## GaN, V_Ga–F_N center, charge +2, spin 3/2, about Cs symmetry, nucleus: Ga with 4 N at 1.93 to 1.94 Å, 1.93 Å from the atom with the most spin
r2SCAN on HSE06 geometries results
remark: a state with opposed spins is lower; the ground state is unsure; the isotropic part lacks core polarization; in a test radical the isotropic part was over 25% off the all-electron value
⁶⁹Ga isotropic hyperfine coupling: -37.0 MHz
axial hyperfine coupling constant b of ⁶⁹Ga (with A∥ = a + 2b): -0.24 MHz